First-principles data

We ran r²SCAN on the (001) surface of SrCa₂Ir in #63 (9.2 Å slab) and found that its surface energy is 0.49 J/m².

We ran optB88-vdW on a neutral missing Ag atom (VAg) in ScAgSe₂ in #113 (32-site supercell, all Δμ = 0 relative to the elemental phases) and found that its defect formation energy is 0.25 eV.

We ran GGA-PBEsol on the (110) surface of Sc₅PdNi₄ in #123 (6.7 Å slab) and found that its surface energy is 1.45 J/m².

We ran GGA-PBEsol on RbNiInCl₆ in #149 (remark: doubtful) and found that its mean electron mass is 8.85 electron masses.

When Ti4Pt4Ge3Si in Cm is calculated with r²SCAN, the theoretical widest gap near the Fermi level is 1.095 eV and the theoretical gap between filled and empty levels is 1.095 eV.

We ran PBEsol+DMFT on Fe₄Ni₃Pt in #139 and found that its largest lasting moment of a d shell in the paramagnet is 2.206 μB and its largest instantaneous moment of a d shell is 2.576 μB.

We ran r²SCAN on the (112̄0) surface of CaPtAs in #187 (8.4 Å slab) and found that its work function is 4.09 eV.

When the (001) surface of Pd₃Se₄ in #12 (11.1 Å slab) is calculated with HSE, the density of states within about 0.2 eV of the Fermi level is 0.409 states/eV per atom.

We ran PBEsol+DMFT on a Mo substitutional on Cr (MoCr) in CrRhAs in #157 (1 in every 9 substituted) (remark: not the ground state) and found that its largest lasting moment of a d shell in the paramagnet is 3.940 μB and its largest instantaneous moment of a d shell is 4.092 μB.

We ran r²SCAN on La₃YNi₈ in #8 and found that its density of states within about 0.4 eV of the Fermi level is 0.615 states/eV per atom.

When a Zr substitutional on Ti (ZrTi) (site 1 of 3) in HfTi₅N₅ in #12 (dopant: Zr, 6.67%) is calculated with r²SCAN, the density of states within about 0.4 eV of the Fermi level is 0.455 states/eV per atom.

When an isolated sheet of ZrMoTe₄ in #8 (2 monolayers) is calculated with HSE, the work function is 5.47 eV.